Simulation summary

With optB88-vdW, we obtain for Mo2NbIr in No. 131 a calculated band gap of 0.00 eV.
Calculations on InAl2GaO6 in No. 8 with r2SCAN+rVV10 yield a calculated band gap of 3.38 eV.